At the DFT-r2SCAN level, CsAcSe₂ (No. 166) shows a non-SOC r2SCAN band gap of 2.76 eV.
At the DFT-r2SCAN level, Ca₂Y₂In₃ (No. 166) shows an interband ε2 at 3 eV of 11 and an interband ε2 at 5 eV of 4.5.
According to DFT-r2SCAN, Rb₂TiO₃ (No. 63) has a Rb 4p electron count per atom (filled states) of 6.0, an occupied Rb 4p band center relative to the valence band maximum of -9.66 eV, a Ti 3d electron count per atom (filled states) of 2.1, an occupied Ti 3d band center relative to the valence band maximum of -2.19 eV, an O 2p electron count per atom (filled states) of 5.0 and an occupied O 2p band center relative to the valence band maximum of -1.43 eV.
At the DFT-r2SCAN level, Pt₃InGa₂ (No. 11) shows a nearest-neighbour bond length d(Pt–Ga) of 2.51 Å and a nearest-neighbour bond length d(Pt–In) of 2.76 Å.